DFT results

* Cs2SnPbSe6 in P1: DFT (r2SCAN) (remark: doubtful: the cell and its end members may not have kept one structure) E_mix (ref. CsSnSe3 and CsPbSe3, both P-1) 18.91 meV atom⁻¹